Q: What does rev-vdW-DF2 give for the reaction Si3H8* → SiH3SiH2SiH2* + H* on Si-terminated CoSi2(111) precovered with 4.0 (Cp) per nm² (A = 1.49 nm²) (remark: this method missed its lab check on clean surfaces' barriers; the layer has a lower arrangement that the search missed)?
A: The activation energy (Ea) relative to the adsorbed reactant state is 1.27 eV and the saddle-point energy with respect to the gaseous reactant is 0.67 eV.

Q: What does rev-vdW-DF2 give for MoCl5(ads) → MoCl4(ads) + Cl(ads) on Mo(321) at a CH3 precoverage of 7.2 nm⁻² (A = 1.11 nm²) (remark: this method missed its lab check on clean surfaces' barriers; the layer rearranges into a higher form than its reference, and a lower one may exist; the search may have missed a lower arrangement of the layer)?
A: The activation energy (Ea) relative to the adsorbed reactant state is 0.31 eV and the saddle-point energy with respect to the gaseous reactant is -2.53 eV.

Q: What does r2SCAN+rVV10//rev-vdW-DF2 give for the reaction W(CH3)* → W* + CH3* on Si-terminated tetragonal WSi2(112) precovered with 4.8 CH per nm² (A = 1.24 nm²) (remark: the same calculation in rev-vdW-DF2 missed its lab check on clean surfaces' barriers; the surface itself rearranges; only an estimate, as no saddle converged)?
A: The activation energy (Ea) relative to the adsorbed reactant state is 1.56 eV and the transition-state energy relative to that on the clean surface, both referenced to the gas phase is 1.07 eV.

Task: estimate the rev-vdW-DF2 result for splitting of Ru(CH3)Cl(CO)3* into RuCl(CO)3* + CH3* on the mixed aluminum/ruthenium-terminated RuAl(110) surface (remark: this method missed its lab check).
Answer: activation energy (Ea) relative to the adsorbed reactant state 1.13 eV

Task: estimate the r2SCAN+rVV10//rev-vdW-DF2 result for the reaction CH3OH* → CH2OH* + H* on Ir(111) precovered with 3.1 acac per nm² (1.61 nm² cell, acac: acetylacetonate) (remark: the same calculation in rev-vdW-DF2 missed its lab check on clean surfaces' barriers; the layer has a lower arrangement that the search missed; the search may have missed a lower arrangement of the layer).
Answer: activation energy (Ea) relative to the adsorbed reactant state 1.18 eV and saddle-point energy with respect to the gaseous reactant 0.66 eV

Task: estimate the rev-vdW-DF2 result for surface decomposition of SiClI2* to SiClI* + I* on the Si termination of Mo5Si3(110) (remark: this method missed its lab check; further bonds break past the saddle).
Answer: activation energy (Ea) relative to the adsorbed reactant state 0.15 eV

Task: estimate the optB88-vdW//rev-vdW-DF2 result for SiCl2CH3* dissociating to CH3* + SiCl2* on Si/Ti-terminated C54 TiSi2(131) in the a < b < c axis convention (remark: the same calculation in rev-vdW-DF2 missed its lab check).
Answer: activation energy (Ea) relative to the adsorbed reactant state 1.76 eV

Task: estimate the rev-vdW-DF2 result for the reaction Cu(cyclo[CH2CH2CHCHCH2CHCHCH])* → Cu* + cyclo[CH2CH2CHCHCH2CHCHCH]* on Al/Cu-terminated η2-CuAl(001) (axes b < c < a) (remark: this method missed its lab check; the saddle has no imaginary mode on a rigid slab).
Answer: activation energy (Ea) relative to the adsorbed reactant state 0.25 eV

Q: What does optB88-vdW//rev-vdW-DF2 give for the formation of B* and Me-amd* from BN(C(CH3)(NCH3))(CH3)* on the (0001) facet of Co (Me-amd: N,N'-dimethylacetamidinate) (remark: the same calculation in rev-vdW-DF2 missed its lab check)?
A: The activation energy (Ea) relative to the adsorbed reactant state is 1.55 eV.

Q: What does rev-vdW-DF2 give for splitting of CH3C(C)(CH3)NH2* into co-products CH3C(C)CH3* and NH2* on the (110) face of tungsten (remark: this method missed its lab check)?
A: The activation energy (Ea) relative to the adsorbed reactant state is 0.83 eV.

Q: What does optB88-vdW//rev-vdW-DF2 give for the reaction CH3C(CH3)NC(CH2)NCH(CH2)CH2* → CH3C(CH2)NC(CH2)NCH(CH2)CH2* + H* on Ni/Si-terminated NiSi(010) (axes b < a < c) (remark: the same calculation in rev-vdW-DF2 missed its lab check)?
A: The activation energy (Ea) relative to the adsorbed reactant state is 0.59 eV.

Task: estimate the optB88-vdW//rev-vdW-DF2 result for the reaction Mo((CH3)3CN)2(N(CH3)2)2* → Mo((CH3)3CN)2(CH3NCH2)(N(CH3)2)* + H* on Si-terminated tetragonal MoSi2(112) precovered with 4.8 CH3 per nm² (1.65 nm² cell) (remark: the same calculation in rev-vdW-DF2 missed its lab check on clean surfaces' barriers; the barrier may be too high, as the path starts above the reactants' lowest state; the surface itself rearranges; the layer rearranges into a higher form than its reference, and a lower one may exist).
Answer: activation energy (Ea) relative to the adsorbed reactant state 1.78 eV and saddle-point energy with respect to the gaseous reactant 0.92 eV

Task: estimate the RPBE//rev-vdW-DF2 result for Cu(CH3N(CH2)CH2CH(CH3)O)* ⟶ Cu* + CH3N(CH2)CH2CH(CH3)O* over the mixed Al/Cu termination of θ-phase CuAl2(101) (remark: the surface itself rearranges; an earlier saddle may be higher).
Answer: activation energy (Ea) relative to the adsorbed reactant state 0.63 eV

Task: estimate the RPBE//rev-vdW-DF2 result for the decomposition of SiHCl3* to SiCl3* + H* over silicon-terminated NbSi2(10-12) with preadsorbed chlorine (9.1 atoms/nm²) (A = 1.53 nm²) (remark: the surface itself rearranges; the layer rearranges into a lower form than its reference; an adsorbed state may be short-lived; the layer has a lower arrangement that the search missed; counts from the reactant's rearranged layer; the top may be too high, as its layer is in a higher form than the reactant's; the search may have missed a lower arrangement of the layer; may include a further rebuilding of the surface; the reactant is unbound in this method, so this means little).
Answer: activation energy (Ea) relative to the adsorbed reactant state 2.83 eV

Task: estimate the rev-vdW-DF2 result for the reaction Hf(HN(CH3)2)(NH2)(Cp)* → Hf(NH2)(Cp)* + HN(CH3)2* on Hf/N-terminated HfN(100) (remark: this method missed its lab check).
Answer: activation energy (Ea) relative to the adsorbed reactant state 0.11 eV

Task: estimate the RPBE//rev-vdW-DF2 result for the reaction Al(CH3CH(CH2)CH3)F2* → Al(CH3CH(CH2)CH3)F* + F* on Al-terminated D023-ZrAl3(110).
Answer: activation energy (Ea) relative to the adsorbed reactant state 0.42 eV and saddle-point energy with respect to the gaseous reactant -0.84 eV

Task: estimate the r2SCAN+rVV10//rev-vdW-DF2 result for RhCl(PF3)2* → Rh(PF3)2* + Cl* on Rh(211) precovered with 5.6 Cl/nm² (A = 1.78 nm²) (remark: the same calculation in rev-vdW-DF2 missed its lab check on clean surfaces' barriers; a bond is so stretched that an adsorbate may be little more than its pieces; an adsorbed state may be short-lived; it may split as it lands; the saddle has no imaginary mode on a rigid slab; the slab's lower magnetic state isn't used).
Answer: activation energy (Ea) relative to the adsorbed reactant state 0.35 eV

Task: estimate the RPBE//rev-vdW-DF2 result for the reaction Al(EtCp)Cl2* → Al(EtCp)Cl* + Cl* on Al-terminated Ni2Al3(10-11).
Answer: activation energy (Ea) relative to the adsorbed reactant state 0.48 eV and saddle-point energy with respect to the gaseous reactant -0.79 eV

Q: What does optB88-vdW//rev-vdW-DF2 give for the reaction Al(CH3CH(CH2)CH3)(Me-amd)* → Al(CH3CH(CH2)CH3)* + Me-amd* on Al-terminated NiAl(100) (Me-amd: N,N'-dimethylacetamidinate) (remark: the same calculation in rev-vdW-DF2 missed its lab check; DFT didn't follow the whole path)?
A: The activation energy (Ea) relative to the adsorbed reactant state is 0.78 eV.

Q: What does rev-vdW-DF2 give for CH3CH2I(ads) → CH3CHI(ads) + H(ads) on Ru(0001) at a CH3 precoverage of 5.9 nm⁻² (A = 1.02 nm²) (remark: this method missed its lab check on clean surfaces' barriers; the barrier may be too high, as the path starts above the reactants' lowest state)?
A: The activation energy (Ea) relative to the adsorbed reactant state is 0.91 eV.

Task: estimate the RPBE//rev-vdW-DF2 result for the reaction SiH2Cl2* → SiH2Cl* + Cl* on Si-terminated TaSi2(10-12) precovered with 11.8 Si per nm² (1.53 nm² cell) (remark: the reactant is unbound in this method, so this means little).
Answer: activation energy (Ea) relative to the adsorbed reactant state 0.84 eV

Q: What does optB88-vdW//rev-vdW-DF2 give for the reaction AlH3(N(CH3)3)* → AlH3* + N(CH3)3* on Al/Sc-terminated Al3Sc(111) precovered with 2.5 (MeCp) per nm² (A = 2.03 nm²) (remark: the same calculation in rev-vdW-DF2 missed its lab check on clean surfaces' barriers; the surface itself rearranges; the layer rearranges into a higher form than its reference, and a lower one may exist; it may split as it lands; may include a further rebuilding of the surface)?
A: The activation energy (Ea) relative to the adsorbed reactant state is 0.56 eV.

Q: What does RPBE//rev-vdW-DF2 give for the elementary step SiH3CH3(ads) → CH3(ads) + SiH3(ads) on MnP-structured RhSi(011) (cell axes b < a < c) terminated by Si, at Si precoverage of 12.6 nm⁻² (A = 1.58 nm²) (remark: the search may have missed a lower arrangement of the layer; the reactant is unbound in this method, so this means little)?
A: The activation energy (Ea) relative to the adsorbed reactant state is 1.77 eV.

Q: What does r2SCAN+rVV10//rev-vdW-DF2 give for the reaction cyclo[CH(CH3)CH2N(CH3)2SiHO]* → SiHN(CH2CH(CH3)(O))(CH3)2* on Ni(111) (remark: the same calculation in rev-vdW-DF2 missed its lab check)?
A: The activation energy (Ea) relative to the adsorbed reactant state is 1.20 eV.